Within r2SCAN meta-GGA, Al7Ga4Sr3 [C2/m, #12] is found to have a L* value of 83, a color coordinate a* of 0.00, a b* coordinate in CIELAB colour space of -2 and a chroma in the CIE L*a*b* colour space of 2.

Within r2SCAN meta-GGA, B2ErOs [Pnma, #62] is found to have a L* value of 74, a color coordinate a* of 0.00, a b* coordinate in CIELAB colour space of 2 and a chroma in the CIE L*a*b* colour space of 2.

Within r2SCAN meta-GGA, Bi2CuNi [P-3m1, #164] is found to have a L* value of 85, a color coordinate a* of 2, a b* coordinate in CIELAB colour space of 3 and a chroma in the CIE L*a*b* colour space of 4.

GdGe2Ru2 [I4/mmm, #139] was studied in r2SCAN meta-GGA, where its L* value equals 73, its color coordinate a* equals 1, its b* coordinate in CIELAB colour space equals 5 and its chroma in the CIE L*a*b* colour space equals 5.